Calculated properties

Cs4(SH)2Se in I4/mmm by r2SCAN+rVV10 → H–S nearest-neighbor distance 1.36 Å, H–Se nearest-neighbor distance 2.79 Å, Cs–S nearest-neighbor distance 3.53 Å
NaVTcS3 in P-1 by r2SCAN → Tc–S nearest-neighbor distance 2.31 Å, V–S nearest-neighbor distance 2.38 Å, Na–S nearest-neighbor distance 2.80 Å
Sr3Pd4Sn4 in Immm, no. 71 by r2SCAN → Pd–Sn nearest-neighbor distance 2.64 Å, Sr–Sn nearest-neighbor distance 3.45 Å, Sr–Pd nearest-neighbor distance 3.50 Å
Sr2MnCl6 in P21/c, no. 14 by r2SCAN+U+rVV10 → Mn–Cl nearest-neighbor distance 2.48 Å, Sr–Cl nearest-neighbor distance 2.90 Å
Mg2InGa2 in P4/mbm, no. 127 by r2SCAN → d_NN(Ga–Ga) 2.62 Å, Mg–Ga nearest-neighbor distance 2.78 Å, d_NN(In–In) 3.18 Å
NpPuBr5 in P21/m, no. 11 by r2SCAN+rVV10 → Np–Br nearest-neighbor distance 2.93 Å, Pu–Br nearest-neighbor distance 2.99 Å
Rb2Hg2UBr6 in C2/m by r2SCAN+rVV10 → U–Br nearest-neighbor distance 2.78 Å, Rb–Br nearest-neighbor distance 3.42 Å, Hg–Br nearest-neighbor distance 3.52 Å
KAuH in C2/m, no. 12 by r2SCAN → Au–H nearest-neighbor distance 1.68 Å, K–H nearest-neighbor distance 2.68 Å
K4LiPu3O8 in C2/m, no. 12 by r2SCAN+U → Pu–O nearest-neighbor distance 2.23 Å, Li–O nearest-neighbor distance 2.45 Å, K–O nearest-neighbor distance 2.69 Å
Ti2Ni3Rh3 in Pmmm by r2SCAN → d_NN(Ni–Ni) 2.57 Å, Ni–Rh nearest-neighbor distance 2.59 Å, Ti–Rh nearest-neighbor distance 2.59 Å
K2LaPuO6 in Fm-3m, no. 225 by r2SCAN → Pu–O nearest-neighbor distance 2.00 Å, La–O nearest-neighbor distance 2.37 Å, K–O nearest-neighbor distance 3.10 Å
BiGaTeO6 in P312, no. 149 by r2SCAN → Te–O nearest-neighbor distance 1.93 Å, Ga–O nearest-neighbor distance 1.98 Å, Bi–O nearest-neighbor distance 2.39 Å
Sr2CoZnN in P4/mmm, no. 123 by r2SCAN → Co–N nearest-neighbor distance 1.79 Å, Sr–N nearest-neighbor distance 2.72 Å, Sr–Zn nearest-neighbor distance 3.26 Å
Cs6VCl8 in Fm-3m, no. 225 by r2SCAN+U+rVV10 → V–Cl nearest-neighbor distance 2.57 Å, Cs–Cl nearest-neighbor distance 3.37 Å
MoRh2B4 in Immm, no. 71 by r2SCAN → d_NN(B–B) 1.80 Å, Rh–B nearest-neighbor distance 2.17 Å, Mo–B nearest-neighbor distance 2.42 Å
LaCoC2 in P41 by r2SCAN → d_NN(C–C) 1.36 Å, Co–C nearest-neighbor distance 1.95 Å, La–C nearest-neighbor distance 2.74 Å
C12H22Br2MgN10O6 in P-1 by r2SCAN+rVV10 → O–H nearest-neighbor distance 0.97 Å, N–H nearest-neighbor distance 1.04 Å, C–H nearest-neighbor distance 1.08 Å, d_NN(N–N) 1.31 Å, C–N nearest-neighbor distance 1.33 Å, d_NN(C–C) 1.38 Å
Pb2V3O9 in P1, no. 1 by r2SCAN+U → V–O nearest-neighbor distance 1.65 Å, Pb–O nearest-neighbor distance 2.36 Å
Tl2CeGeSe4 in P2/m, no. 10 by r2SCAN+rVV10 → Ce–Se nearest-neighbor distance 2.82 Å, Ge–Se nearest-neighbor distance 2.82 Å, Tl–Se nearest-neighbor distance 3.26 Å
La2Pd8P in Amm2, no. 38 by r2SCAN → Pd–P nearest-neighbor distance 2.27 Å, d_NN(Pd–Pd) 2.68 Å, La–Pd nearest-neighbor distance 2.98 Å
C5H10Cl2O2 in Cc, no. 9 by r2SCAN+rVV10 → H–O nearest-neighbor distance 0.99 Å, C–H nearest-neighbor distance 1.09 Å, d_NN(C–C) 1.52 Å, C–Cl nearest-neighbor distance 1.80 Å
RbGeI3 in Pm-3m, no. 221 by r2SCAN+rVV10 → Ge–I nearest-neighbor distance 2.92 Å, Rb–I nearest-neighbor distance 4.13 Å
Zr3Rh4 in R-3, no. 148 by r2SCAN → Zr–Rh nearest-neighbor distance 2.67 Å, d_NN(Rh–Rh) 2.78 Å
ZrNiAuAl in P-3m1, no. 164 by r2SCAN → Zr–Ni nearest-neighbor distance 2.53 Å, Ni–Al nearest-neighbor distance 2.54 Å, Au–Al nearest-neighbor distance 2.60 Å